When the AlI₃* → AlI₂* + I* step on Al-terminated Al₃Ti(110) at a CH₃ precoverage of 8.6 nm⁻² (1.4 nm² cell) is calculated with optB88-vdW//rev-vdW-DF2 (remark: the same calculation in rev-vdW-DF2 missed its lab check on clean surfaces' barriers; the layer has a lower arrangement that the search missed; the layer is metastable; only an estimate, as no saddle converged; it binds differently on the clean surface), the ΔE_a,app (covered − clean), with gas-phase reference states is 4.56 eV.
We ran rev-vdW-DF2 on SiHCl₃* dissociation to SiHCl₂* + Cl* on the Co/Si termination of CoSi(100), EtCp-precovered at 1.9 nm⁻² (1.56 nm² cell) (remark: this method missed its lab check on clean surfaces' barriers; DFT didn't follow the whole path; it binds differently on the clean surface; the clean surface's cell may differ in width) and found that its ΔE_a,app (covered − clean), with gas-phase reference states is 0.69 eV.
When the reaction Ir(MeCp)(chd)* → Ir(MeCp)* + chd* on Ir(211) precovered with 1.6 (MeCp) per nm² (1.82 nm² cell, chd: 1,3-cyclohexadiene) is calculated with r²SCAN+rVV10//rev-vdW-DF2 (remark: the same calculation in rev-vdW-DF2 missed its lab check on clean surfaces' barriers; the clean surface's value is doubtful), the ΔE_a,app (covered − clean), with gas-phase reference states is 2.58 eV.
We ran RPBE//rev-vdW-DF2 on SiCl₄(ads) → SiCl₃(ads) + Cl(ads) on Si-terminated Mo₃Si(110) at an Cl precoverage of 4.4 nm⁻² (1.35 nm² cell) (remark: DFT didn't follow the whole path; it binds differently on the clean surface; the clean surface's value is doubtful) and found that its ΔE_a,app (covered − clean), with gas-phase reference states is 0.17 eV.
We ran r²SCAN+rVV10//rev-vdW-DF2 on N₂O(ads) → N₂(ads) + O(ads) on Ru(0001) with 1.3 nm⁻² of preadsorbed 1,5-cyclooctadiene (1.59 nm² cell, cod: 1,5-cyclooctadiene) (remark: the same calculation in rev-vdW-DF2 missed its lab check on clean surfaces' barriers; the clean surface's value is doubtful; the clean surface's cell may differ in width) and found that its ΔE_a,app (covered − clean), with gas-phase reference states is -0.04 eV.
When the surface step SiH₄* + Cl* → SiH₃* + HCl* on the Si-terminated NbSi₂(101̄2) surface carrying 9.1 preadsorbed Cl per nm² (1.53 nm² cell) is calculated with RPBE//rev-vdW-DF2 (remark: the layer has a lower arrangement that the search missed; the barrier may be too high, as the path starts above the reactants' lowest state; the surface itself rearranges; the layer rearranges into a higher form than its reference, and a lower one may exist; the search may have missed a lower arrangement of the layer; may include a further rebuilding of the surface; it binds differently on the clean surface; the clean surface's value is doubtful), the ΔE_a,app (covered − clean), with gas-phase reference states is 3.00 eV.
We ran RPBE//rev-vdW-DF2 on the reaction MoHCp(CO)3* → MoH(cyclo[CCHCHCHCH])(CO)3* + H* on Mo(110) precovered with 1.7 (Cp) per nm² (1.75 nm² cell) (remark: the barrier may be too high, as the path starts above the reactants' lowest state; the clean surface's value is doubtful; it binds differently on the clean surface) and found that its ΔE_a,app (covered − clean), with gas-phase reference states is 0.12 eV.
When the reaction Co(acac)3* → Co(acac)2* + acac* on Si-terminated CoSi2(111) precovered with 6.1 H per nm² (1.49 nm² cell, acac: acetylacetonate) is calculated with rev-vdW-DF2 (remark: this method missed its lab check on clean surfaces' barriers; DFT didn't follow the whole path; the clean surface's value is doubtful), the ΔE_a,app (covered − clean), with gas-phase reference states is 0.41 eV.
When the reaction HCHO* → HCO* + H* on Rh(111) precovered with 1.9 (MeCp) per nm² (1.57 nm² cell) is calculated with optB88-vdW//rev-vdW-DF2 (remark: the same calculation in rev-vdW-DF2 missed its lab check on clean surfaces' barriers; the clean surface's cell may differ in width), the ΔE_a,app (covered − clean), with gas-phase reference states is -0.05 eV.
We ran rev-vdW-DF2 on the reaction IrCl(CO)3* → Ir(CO)3* + Cl* on Si-terminated IrSi(011) (axes b < a < c) precovered with 7.6 CH3 per nm² (1.57 nm² cell) (remark: this method missed its lab check on clean surfaces' barriers; the saddle has no imaginary mode on a rigid slab; the surface itself rearranges; the layer rearranges into a higher form than its reference, and a lower one may exist; it binds differently on the clean surface) and found that its ΔE_a,app (covered − clean), with gas-phase reference states is 3.08 eV.
We ran optB88-vdW//rev-vdW-DF2 on the reaction Ni(dmap)2* → Ni(CH3N(CH3)CH2C(CH3)O)(dmap)* + H* on Al/Ni-terminated NiAl(110) precovered with 7.3 CH3 per nm² (1.64 nm² cell, dmap: 1-dimethylamino-2-propoxide) (remark: the same calculation in rev-vdW-DF2 missed its lab check on clean surfaces' barriers; it binds differently on the clean surface) and found that its ΔE_a,app (covered − clean), with gas-phase reference states is 1.39 eV.
We ran rev-vdW-DF2 on the reaction Mo((CH3)3CN)2(N(CH3)2)2* → Mo((CH3)3CN)2(N(CH3)2)* + N(CH3)2* on Si-terminated tetragonal MoSi2(112) precovered with 1.8 (CH3)3CN per nm² (1.65 nm² cell) (remark: this method missed its lab check on clean surfaces' barriers; the barrier may be far too high, as the path may not begin at the reactant's lowest pose; the surface itself rearranges; the layer rearranges into a higher form than its reference, and a lower one may exist; the clean surface was searched harder than the layer) and found that its ΔE_a,app (covered − clean), with gas-phase reference states is 2.24 eV.
We ran RPBE//rev-vdW-DF2 on the reaction HCl* → Cl* + H* on Al-terminated Al₃Ta(110) precovered with 9.3 C per nm² (1.4 nm² cell) (remark: the layer has a lower arrangement that the search missed; the barrier may be far too high, as the path may not begin at the reactant's lowest pose; the surface itself rearranges; the layer rearranges into a higher form than its reference, and a lower one may exist; the search may have missed a lower arrangement of the layer; may include a further rebuilding of the surface) and found that its ΔE_a,app (covered − clean), with gas-phase reference states is 0.27 eV.
When the reaction Cu(hfac)(cod)* → Cu(CF3C(O)CC(CF3)O)(cod)* + H* on Al-terminated θ-CuAl2(001) precovered with 3.8 CH3 per nm² (1.83 nm² cell, cod: 1,5-cyclooctadiene, hfac: hexafluoroacetylacetonate) is calculated with r²SCAN+rVV10//rev-vdW-DF2 (remark: the same calculation in rev-vdW-DF2 missed its lab check on clean surfaces' barriers; the surface itself rearranges; the search may have missed a lower arrangement of the layer; the clean surface was searched harder than the layer; the clean surface's value is doubtful; it binds differently on the clean surface), the ΔE_a,app (covered − clean), with gas-phase reference states is 0.07 eV.
When H transfer from adsorbed SiH₃N(CH₃)₂ to the surface, leaving adsorbed SiH₂N(CH₃)₂, on Si-terminated C54-TiSi₂(111) already bearing 4.4 CH₃CH(CH₃)O per square nanometer (1.36 nm² cell) is calculated with r²SCAN+rVV10//rev-vdW-DF2 (remark: the same calculation in rev-vdW-DF2 missed its lab check on clean surfaces' barriers; the layer has a lower arrangement that the search missed; the surface itself rearranges; counts from the reactant's rearranged layer; the top may be too high, as its layer is in a higher form than the reactant's; the search may have missed a lower arrangement of the layer; it binds differently on the clean surface), the ΔE_a,app (covered − clean), with gas-phase reference states is 2.44 eV.
We ran r²SCAN+rVV10//rev-vdW-DF2 on the elementary step CH₃CCCCH₂* → CH₃CC* + CH₂C* over the Al/Rh termination of RhAl(110) after deposition of 15.8 Al atoms per nm² (1.01 nm² cell) (remark: the same calculation in rev-vdW-DF2 missed its lab check on clean surfaces' barriers; the surface itself rearranges; the clean surface was searched harder than the layer; only an estimate, as no saddle converged) and found that its ΔE_a,app (covered − clean), with gas-phase reference states is 0.20 eV.